Simulation summary

| Formula | Symmetry | Method | Result |
|---|---|---|---|
| CsMnP4O12 | P21 | r2SCAN+U | net magnetization 0.18 T |
| rhombohedral CoCr2GeO6 | R3, No. 146 | r2SCAN+U | net magnetization 0.36 T |
| Na3Zn2PtO6 | C2/m | r²SCAN | net magnetization 0.090 T; spin polarization ratio at the Fermi level -97 % |
| monoclinic SrFe3O(PO4)3 | P21/m, No. 11 | r2SCAN+U | net magnetization 0.24 T |
| rhombohedral NiPd | R-3m, No. 166 | r²SCAN | net magnetization 0.52 T; spin polarization ratio at the Fermi level -45 % |
| cubic TiVWAl | F-43m, No. 216 | r²SCAN | net magnetization 0.024 T; spin polarization ratio at the Fermi level -16 % |
| monoclinic Zr3Au2Zn4 | C2/m, No. 12 | r²SCAN | net magnetization 0.001 T; spin polarization ratio at the Fermi level 2 % |
| EuZnH4 | Pnma | r²SCAN | net magnetization 1.23 T |
| cubic UPt4Ge12 | Im-3, No. 204 | r²SCAN | net magnetization 0.077 T; spin polarization ratio at the Fermi level 6 % |
| hexagonal YbRh6As4 | P-6m2, No. 187 | r²SCAN | net magnetization 0.009 T; spin polarization ratio at the Fermi level -31 % |
| triclinic Al9CrO12(BO3)2 | P1, No. 1 | r2SCAN+U | net magnetization 0.11 T |
| rhombohedral Zr3Mn7Fe2 | R-3m, No. 166 | r²SCAN | net magnetization 0.61 T; spin polarization ratio at the Fermi level -12 % |
| tetragonal Nb2CrPd9 | P4/mmm, No. 123 | r²SCAN | net magnetization 0.28 T; spin polarization ratio at the Fermi level 50 % |
| CsTlCrCl6 | P312 | r2SCAN+U+rVV10 | net magnetization 0.078 T |
| monoclinic Cu3PdO6 | P2/m, No. 10 | r²SCAN | net magnetization 0.28 T; spin polarization ratio at the Fermi level -39 % |
| rhombohedral Yb2FeAl3 | R-3m, No. 166 | r²SCAN | net magnetization 0.25 T; spin polarization ratio at the Fermi level 6 % |
| orthorhombic MnSbO4 | Pbcn, No. 60 | r2SCAN+U | net magnetization 0.70 T |
| rhombohedral CaLaY2 | R-3m, No. 166 | r²SCAN | net magnetization 0.035 T; spin polarization ratio at the Fermi level -24 % |
| monoclinic Li4Fe3Cr3Nb2O16 | Cm, No. 8 | r2SCAN+U | net magnetization 0.32 T |
| trigonal VMoTeSe3 | P3m1, No. 156 | r2SCAN+rVV10 | net magnetization 0.090 T; spin polarization ratio at the Fermi level 64 % |
| trigonal LiBaVCl6 | P312, No. 149 | r2SCAN+U+rVV10 | net magnetization 0.099 T |
| monoclinic Fe3Ni6Ir | P21/m, No. 11 | r²SCAN | net magnetization 1.44 T; spin polarization ratio at the Fermi level -50 % |
| monoclinic Fe4Rh5Pd2 | C2/m, No. 12 | r²SCAN | net magnetization 1.46 T; spin polarization ratio at the Fermi level -61 % |
| Mn3(AsO4)2 | P21/c | r2SCAN+U | net magnetization 0.34 T |
| monoclinic Pd5Cu2 | C2/c, No. 15 | r²SCAN | net magnetization 0.12 T; spin polarization ratio at the Fermi level -48 % |
| hexagonal Hf6MnGe2 | P-62m, No. 189 | r²SCAN | net magnetization 0.17 T; spin polarization ratio at the Fermi level 36 % |
| triclinic C28H26CuN4O6 | P-1, No. 2 | r2SCAN+rVV10 | net magnetization 0.019 T |
| Sr5Cr3F19 | P1 | r2SCAN+U | net magnetization 0.28 T |
| tetragonal MnNi12Ge3 | P4/mmm, No. 123 | r²SCAN | net magnetization 0.47 T; spin polarization ratio at the Fermi level -54 % |
| hexagonal PaHCl2 | P63/mmc, No. 194 | r2SCAN+rVV10 | net magnetization 0.28 T; spin polarization ratio at the Fermi level 100 % |
| orthorhombic Rb2GdCl5 | Pnma, No. 62 | r2SCAN+rVV10 | net magnetization 0.36 T |
| orthorhombic Ti2CoNi5 | Pbam, No. 55 | r²SCAN | net magnetization 0.087 T; spin polarization ratio at the Fermi level -86 % |